Computed values

[r²SCAN] titanium diboride (P6/mmm, hexagonal), interstitial Cu (Cu_{i}) diffusion: Bader charge of Cu (in the lowest state) = -0.62 e, magnetic moment of Cu (in the lowest state) = 0.0 μB, relaxation volume (in the lowest state) = 17.7 Å³, shortest Cu-B distance (in the lowest state) = 1.89 Å, shortest Cu-Ti distance (in the lowest state) = 2.41 Å
[r²SCAN] a-InGaZnO4 (cooling rate 270 K/ps), O atom (bonded to 2 In and 1 Ga; 3.71 Å from the defect) at interstitial H (charge +1; as a hydroxyl; nearest metals Zn at 2.2 Å, Ga at 2.4 Å, Zn at 2.6 Å, Zn at 2.7 Å and In at 2.7 Å) (remark: such values missed their lab check; a learned potential made the glass): quadrupole coupling C_Q of ¹⁷O = 4.77 MHz, field-gradient asymmetry η = 0.50
[r2SCAN on HSE06 geometries] alpha-aluminium oxide (R-3c, rhombohedral), Fe dopant on an Al site, charge -2, spin 3/2, about C3 symmetry, nucleus: O with 3 Al at 1.78 to 1.89 Å and 1 Fe at 2.29 Å, 2.29 Å from the atom with the most spin, mean of 3 alike (remark: in a test radical the isotropic part was over 25% off the all-electron value): isotropic ¹⁷O hyperfine coupling a = -13.1 MHz, axial ¹⁷O hyperfine coupling b (A∥ = a + 2b) = -1.90 MHz
[ωB97M-V//ωB97X-D3(BJ)] dissociative electron attachment to gas-phase In(SH)3 producing In(SH)2⁻ and SH (remark: not checked against measurements): thermochemical threshold energy at 0 K = 0.46 eV
[r²SCAN] N on O's site in amorphous In-Ga oxide (In:Ga = 3:1), at an O site originally bonded to In at 2.15 Å, In at 2.16 Å, In at 2.17 Å, In at 2.21 Å (remark: a learned potential made the glass; not checked against measurements, and a related check on crystals missed; a single hole may be bound too weakly; one site in one model): transition level below conduction band (0/-1) = 0.81 eV, transition level above valence band (0/-1) = 0.43 eV
[PBEsol (partly with r2SCAN force constants) + T-matrix and Boltzmann transport] 3C-silicon carbide (F-43m, cubic), K dopant on a C site, q = +3, n_def = 1 × 10²⁰ cm⁻³, no scattering by free carriers (remark: the same calculation in r2SCAN missed its lab check on dopants that give free carriers; the defect's scattering is probably a little low; from a small supercell, whose images affect the defect strongly): mean phonon-defect scattering rate from the force-constant change alone (2 THz) = 0.76 ns⁻¹, mean phonon-defect scattering rate from the force-constant change alone (3 THz) = 8.2 ns⁻¹, mean phonon-defect scattering rate from the force-constant change alone (4 THz) = 390 ns⁻¹, mean phonon-defect scattering rate from the force-constant change alone (6 THz) = 57 ns⁻¹, mean phonon-defect scattering rate from the force-constant change alone (8 THz) = 150 ns⁻¹, mean phonon-defect scattering rate from the force-constant change alone (12 THz) = 170 ns⁻¹
[r2SCAN-D4//PBE0-D3(BJ)] gas-phase reaction Pt(triaz)2 → Pt(triaz) + triaz, triaz: 1,3-diisopropyltriazenido (remark: not checked against measurements): bond dissociation enthalpy at 298 K = 420.1 kJ/mol
[CCSD(T)//ωB97X-D3(BJ)] gas-phase dissociative ionization e⁻ + InMeI2 → InMeI⁺ + I + 2 e⁻ (remark: not checked against measurements): thermochemical threshold energy at 0 K = 9.47 eV
[r2SCAN+rVV10] (2×1)-reconstructed Si(100) carrying one H on every dimer atom, etch step (*Si)2SiCl2 + HCl(g) → (*Si)SiCl3 + *SiH (HCl breaking the Si-Si back bond; once the site has reacted with 1 HCl), A = 1.18 nm² per surface cell (remark: not checked against measurements): adsorption energy before reaction (negative if bound) = -0.16 eV, reaction energy (from the separated reactants to the product, at the best site found) = -0.60 eV
[r2SCAN-D4//ωB97X-D3(BJ)] formation of the CH3⁺/O2⁻ ion pair in electron collisions with free CH3OO molecules, parent molecule: methylperoxyl radical (remark: not checked against measurements): thermochemical threshold energy at 0 K = 11.00 eV
[RPBE//rev-vdW-DF2] SiH(CH3)3* → SiH(CH3)2* + CH3* on Ni(111) (remark: it probably has a faster way to split; the reactant is unbound in this method, so this means little): activation barrier from the adsorbed reactant = 1.84 eV
[LC-ωPBE-D3(BJ)/SMD//B3LYP-D4 with no outer waters] complex formation equilibrium [Bi(H2O)8]³⁺ + C2H6O7P2²⁻ ⇄ [Bi(C2H6O7P2)(H2O)6]⁺ + 2 H2O in aqueous medium, ligand, in any protonation state: 1-hydroxyethane-1,1-diphosphonate (remark: the same calculation in ωB97M-V/SMD missed its lab check; the method's mean absolute error on like measurements is 8.8 log units): log10 of the binding constant at 25 °C = 20.3
[LAK] Li2AuGa (F-43m, cubic), at the r2SCAN equilibrium geometry: ballistic conductance per area (across the (001) plane) = 0.852 ×10¹⁵ S/m², ballistic conductance per area (across the (110) plane) = 0.829 ×10¹⁵ S/m², ballistic conductance per area (across the (111) plane) = 0.843 ×10¹⁵ S/m²
[r2SCAN-D4//ωB97X-D3(BJ)] gas-phase dissociation Mo(CNMe) → Mo + CNMe, CNMe: methyl isocyanide (remark: not checked against measurements; a ground state's spin is unsure): bond dissociation energy at 0 K = 0.89 eV
[PW6B95-D3(BJ)//ωB97X-D3(BJ)] silylation channel of the gas-phase WCl5 + SiH2Cl2 reaction leading to W(SiHCl2)Cl4 + HCl (remark: not checked against measurements; strong spin-orbit coupling is left out): reaction enthalpy at 298 K = 60.0 kJ/mol
[LAK] SrNiGe2 (Cmcm, orthorhombic), at the r2SCAN equilibrium geometry, lattice constants ordered c < a < b: ballistic conductance per area (across the (001) plane) = 0.661 ×10¹⁵ S/m², ballistic conductance per area (across the (100) plane) = 0.540 ×10¹⁵ S/m², ballistic conductance per area (across the (010) plane) = 0.376 ×10¹⁵ S/m², ballistic conductance per area (across the (110) plane) = 0.536 ×10¹⁵ S/m², ballistic conductance per area (across the (101) plane) = 0.595 ×10¹⁵ S/m², ballistic conductance per area (across the (011) plane) = 0.650 ×10¹⁵ S/m²
[r²SCAN] iridium (Fm-3m, cubic), iron on an iridium site at a coherent twin boundary (CTB) on (111) (remark: not checked against measurements): segregation energy (on the site nearest the fault plane, negative if bound) = -0.142 eV
[harmonic transition-state theory on optB88-vdW//rev-vdW-DF2] reaction RuH2(PF3)2* → RuH(PF3)2* + H* on Ru/Si-terminated CsCl-type RuSi(110) (remark: the same calculation in rev-vdW-DF2 missed its lab check on barriers): log10 of the forward rate constant in s⁻¹ (200 °C) = 8.7, log10 of the forward rate constant in s⁻¹ (300 °C) = 9.5, log10 of the forward rate constant in s⁻¹ (400 °C) = 10.0, log10 of the backward rate constant in s⁻¹ (300 °C, per site at unit coverages) = 10.2
[HSE06-D3//r2SCAN+rVV10] 1,3-dimethylimidazol-2-ylidene adsorbed on β-Si3N4(0001) with 6.0 F and 6.0 NH per nm², adsorbed without dissociation, 0.67/nm² (remark: not checked against measurements): adsorption energy (negative if bound) = -0.63 eV
[PBEsol on r2SCAN+rVV10 geometries] O vacancy at the 180° domain wall on (100) in tetragonal PbTiO3, pseudomorphic to SrTiO3, q = +2, defect coordinates (0.5, 0.5, 0) referred to the non-polar parent structure, defect coverage of one per 145 Å² of wall (remark: not checked against measurements; uncorrected for its images' field, which can attract the wall): binding energy to the wall (positive if they attract) = 0.295 eV, size of its energy difference between the two domains = 0.001 eV
[transition-state theory on optB88-vdW//r2SCAN+rVV10] bare Cu(111) surface, reaction Ru(EtCp)2 → C14H17Ru* + H* (by C-H scission; Ru(EtCp)2 = bis(ethylcyclopentadienyl)ruthenium) at a full inhibitor layer of pyrrole (bound by pyrrole → C4H4N* + ½ H2; 4.0 per nm²), 1.48 nm² surface unit cell, gas-phase pressure of 10 Pa (remark: not checked against measurements; a product has no bond to the surface, and might desorb; with estimated vibrations): log10 of the reverse rate constant in s⁻¹ (250 °C) = 5.5
[HSE06 ΔSCF] SiO2 on polar-face GaN, Ga atom (bonded to 3 N at 1.87 to 1.89 Å; 0.0 Å from the defect's centre; 1.1 Å into the GaN from the interface at the Ga face (0001) of GaN) at a Ga dangling bond (backed by three N) (charge +1; 1.1 Å into the GaN from the interface at the Ga face (0001) of GaN) in a stack (remark: atoms' shifts narrowly missed their lab check; one small model of the interface): core-level Ga 2p binding-energy shift (relative to the same atom without the defect) = 1.87 eV
[transition-state theory on r2SCAN+rVV10] non-crystalline SiO2 with 4.1 surface OH groups per square nanometer, reaction [C4H6O2]H* + RuO4 → [C4H6O2]ORuO2(OH)* at a full inhibitor layer of butanoic acid (bound by nPrCOOH + OH* → C4H7O2* + H2O; 3.4 per nm²), less one molecule per cell,, 1.45 nm² surface unit cell, gas-phase pressure of 10 Pa (remark: not checked against measurements; one patch of a glass that a learned potential made; the slab has a lower form; with estimated vibrations): Arrhenius activation energy of the reaction from the adsorbed state (250 °C) = 1.08 eV, log10 of the prefactor of the reaction from the adsorbed state in s⁻¹ (250 °C) = 12.2, log10 of the rate constant of the reaction from the adsorbed state in s⁻¹ (250 °C) = 1.8, log10 of the reverse rate constant in s⁻¹ (250 °C) = -2.5, log10 of the reaction probability per collision (250 °C) = -9.1
[r2SCAN+rVV10] bare Re(0001), etch step HBr(g) → Br (on 3 Re) + H (on 3 Re) (HBr breaking its H-Br bond), 1.05 nm² cell: zero-point correction to the reaction energy (from the separated reactants to the product) = 0.05 eV